Calculated properties

Task: estimate the r2SCAN result for Hf2Ga3 (space group P4/m).
Answer: interband ε2 (0.5 eV) 59, interband ε2 (0.75 eV) 49, interband ε2 (1 eV) 34, interband ε2 (1.25 eV) 24, interband ε2 (1.5 eV) 23 and interband ε2 (2 eV) 22

Q: What does r2SCAN give for H4NbSc (space group P4/mmm)?
A: The interband ε2 (0.5 eV) is 58, the interband ε2 (0.75 eV) is 46, the interband ε2 (1 eV) is 33, the interband ε2 (1.25 eV) is 21, the interband ε2 (1.5 eV) is 16 and the interband ε2 (2 eV) is 13.

Task: estimate the r²SCAN+rVV10 result for NdTe2Se (space group Cmcm).
Answer: interband ε2 (0.5 eV) 14, interband ε2 (0.75 eV) 19, interband ε2 (1 eV) 8.5, interband ε2 (1.25 eV) 4.2, interband ε2 (1.5 eV) 2.7 and interband ε2 (2 eV) 1.7

Q: What does r2SCAN give for NbV5W6 (space group Immm)?
A: The interband ε2 (3 eV) is 20 and the interband ε2 (5 eV) is 23.

Q: What does r2SCAN give for MgZrRh2 (space group P4/mmm)?
A: The interband ε2 (0.5 eV) is 16, the interband ε2 (0.75 eV) is 37, the interband ε2 (1 eV) is 57, the interband ε2 (1.25 eV) is 47, the interband ε2 (1.5 eV) is 30 and the interband ε2 (2 eV) is 20.

Task: estimate the r2SCAN result for Au3Nb10RuTa2 (space group Pmmm).
Answer: interband ε2 (0.5 eV) 128, interband ε2 (0.75 eV) 89, interband ε2 (1 eV) 65, interband ε2 (1.25 eV) 51, interband ε2 (1.5 eV) 45 and interband ε2 (2 eV) 35

Q: What does r2SCAN give for MoVW (space group Cm)?
A: The interband ε2 (3 eV) is 21 and the interband ε2 (5 eV) is 21.

Q: What does r2SCAN give for Sc4RhCu2Zn (space group R-3m)?
A: The interband ε2 (3 eV) is 8.6 and the interband ε2 (5 eV) is 10.

Q: What does r2SCAN give for Al2CaCu3 (space group P6/mmm)?
A: The interband ε2 (3 eV) is 6.7 and the interband ε2 (5 eV) is 6.5.

Q: What does r2SCAN give for In4NbTi5 (space group P4/mmm)?
A: The interband ε2 (0.5 eV) is 39, the interband ε2 (0.75 eV) is 39, the interband ε2 (1 eV) is 34, the interband ε2 (1.25 eV) is 30, the interband ε2 (1.5 eV) is 30 and the interband ε2 (2 eV) is 21.

Task: estimate the r2SCAN result for B2CHoRh2 (space group I4/mmm).
Answer: interband ε2 (0.5 eV) 21, interband ε2 (0.75 eV) 24, interband ε2 (1 eV) 27, interband ε2 (1.25 eV) 22, interband ε2 (1.5 eV) 19 and interband ε2 (2 eV) 18

Q: What does r2SCAN give for Pd2AgAs (space group Cmcm)?
A: The interband ε2 (0.5 eV) is 64, the interband ε2 (0.75 eV) is 51, the interband ε2 (1 eV) is 36, the interband ε2 (1.25 eV) is 26, the interband ε2 (1.5 eV) is 21 and the interband ε2 (2 eV) is 17.

Q: What does r2SCAN give for Mg3Pt12Ti (space group P4/mmm)?
A: The interband ε2 (3 eV) is 16 and the interband ε2 (5 eV) is 4.8.

Task: estimate the r2SCAN result for AgGaZn2 (space group R3m).
Answer: interband ε2 (0.5 eV) 138, interband ε2 (0.75 eV) 92, interband ε2 (1 eV) 51, interband ε2 (1.25 eV) 28, interband ε2 (1.5 eV) 19 and interband ε2 (2 eV) 26

Task: estimate the r2SCAN result for AgGa4La2Ni3 (space group P-4m2).
Answer: interband ε2 (3 eV) 11 and interband ε2 (5 eV) 6.8

Q: What does r2SCAN give for Ag2La3Zn2 (space group Immm)?
A: The interband ε2 (0.5 eV) is 90, the interband ε2 (0.75 eV) is 66, the interband ε2 (1 eV) is 48, the interband ε2 (1.25 eV) is 36, the interband ε2 (1.5 eV) is 29 and the interband ε2 (2 eV) is 13.

Task: estimate the r2SCAN result for Ca2GeIr3 (space group R-3m).
Answer: interband ε2 (3 eV) 8.4 and interband ε2 (5 eV) 5.8

Task: estimate the r2SCAN result for Ir4Ni3W2 (space group C2/m).
Answer: interband ε2 (0.5 eV) 134, interband ε2 (0.75 eV) 66, interband ε2 (1 eV) 44, interband ε2 (1.25 eV) 37, interband ε2 (1.5 eV) 37 and interband ε2 (2 eV) 32

Q: What does r2SCAN give for Ga3Ni2Sc3 (space group P-62m)?
A: The interband ε2 (3 eV) is 13 and the interband ε2 (5 eV) is 7.7.

Task: estimate the r2SCAN result for Ag3S8Zr3 (space group R-3m).
Answer: interband ε2 (3 eV) 9.1 and interband ε2 (5 eV) 5.6

Task: estimate the r2SCAN result for Pt2Al (space group Pmma).
Answer: interband ε2 (3 eV) 16 and interband ε2 (5 eV) 7.3

Task: estimate the r2SCAN result for IrNb12Rh3 (space group Pmmm).
Answer: interband ε2 (3 eV) 19 and interband ε2 (5 eV) 13

Task: estimate the r2SCAN result for CoIrScSi2 (space group I-4m2).
Answer: interband ε2 (0.5 eV) 37, interband ε2 (0.75 eV) 37, interband ε2 (1 eV) 26, interband ε2 (1.25 eV) 24, interband ε2 (1.5 eV) 22 and interband ε2 (2 eV) 15

Q: What does r2SCAN give for N6Sc2YZr3 (space group C2/m)?
A: The interband ε2 (3 eV) is 2.2 and the interband ε2 (5 eV) is 5.0.

Q: What does r2SCAN give for B4NbTaW2 (space group Pmm2)?
A: The interband ε2 (0.5 eV) is 39, the interband ε2 (0.75 eV) is 43, the interband ε2 (1 eV) is 35, the interband ε2 (1.25 eV) is 26, the interband ε2 (1.5 eV) is 26 and the interband ε2 (2 eV) is 16.

Task: estimate the r2SCAN result for Mg4PdIn2 (space group Cmmm).
Answer: interband ε2 (3 eV) 11 and interband ε2 (5 eV) 2.9

Task: estimate the r2SCAN result for Ta2Ni3Si (space group P63/mmc).
Answer: interband ε2 (0.5 eV) 57, interband ε2 (0.75 eV) 40, interband ε2 (1 eV) 43, interband ε2 (1.25 eV) 41, interband ε2 (1.5 eV) 36 and interband ε2 (2 eV) 22

Q: What does r2SCAN give for AlCaCuMg (space group C2/m)?
A: The interband ε2 (3 eV) is 6.1 and the interband ε2 (5 eV) is 3.7.

Task: estimate the r2SCAN result for In3SrZn (space group I4mm).
Answer: interband ε2 (3 eV) 16 and interband ε2 (5 eV) 3.6

Q: What does r2SCAN give for GaTi2Zn2 (space group Cmmm)?
A: The interband ε2 (3 eV) is 16 and the interband ε2 (5 eV) is 9.3.

Task: estimate the r2SCAN result for Ta2IrGa3 (space group P63/mmc).
Answer: interband ε2 (0.5 eV) 74, interband ε2 (0.75 eV) 40, interband ε2 (1 eV) 32, interband ε2 (1.25 eV) 27, interband ε2 (1.5 eV) 22 and interband ε2 (2 eV) 18

Q: What does r2SCAN give for B2Ca3GePt9 (space group P-3m1)?
A: The interband ε2 (3 eV) is 10 and the interband ε2 (5 eV) is 5.6.